{"formula": "3R-MoS2", "sg": "R3m", "case": "sheet, 1 layer", "xc": "LDA", "energy of cleavage [J m⁻²]": 0.2}
{"formula": "Sn2SeS3", "sg": "P-3m1", "case": "sheet, 3 layers", "xc": "r2SCAN+D3(BJ)", "energy of cleavage [J m⁻²]": 0.3}
{"formula": "Bi4SSe3Te2", "sg": "C2/m", "case": "sheet, 2 layers", "xc": "PBE+D4", "energy of cleavage [J m⁻²]": 0.4}
{"formula": "MnC2O6", "sg": "P2_1/c", "case": "sheet, 2 layers", "xc": "PET-OMat-S+D3(BJ) (machine-learned potential)", "energy of cleavage [J m⁻²]": 0.1}
{"formula": "LuLaTe6", "sg": "Amm2", "case": "sheet, 1 layer", "xc": "PBE+D3(BJ)", "remark": "doubtful", "energy of cleavage [J m⁻²]": 0.4}
{"formula": "WSSe", "sg": "Cm", "case": "sheet, 1 layer", "xc": "LDA", "energy of cleavage [J m⁻²]": 0.3}
{"formula": "TaWS4", "sg": "Cm", "case": "sheet, 1 layer", "xc": "r2SCAN+D3(BJ)-ATM", "energy of cleavage [J m⁻²]": 0.4}
{"formula": "HfSeTe", "sg": "P3m1", "case": "sheet, 1 layer", "xc": "r2SCAN+D3(BJ)", "energy of cleavage [J m⁻²]": 0.3}
{"formula": "ZrSnSe4", "sg": "P2/m", "case": "sheet, 1 layer", "xc": "PBE+D3(BJ)", "energy of cleavage [J m⁻²]": 0.4}
{"formula": "TiPI", "sg": "P3m1", "case": "sheet, 3 layers", "xc": "LDA", "energy of cleavage [J m⁻²]": 0.4}
{"formula": "CuCrBr4", "sg": "P2/m", "case": "sheet, 2 layers", "xc": "rVV10", "energy of cleavage [J m⁻²]": 0.3}
{"formula": "SnPtS4", "sg": "P2/m", "case": "sheet, 1 layer", "xc": "PBE+D3(BJ)", "energy of cleavage [J m⁻²]": 0.4}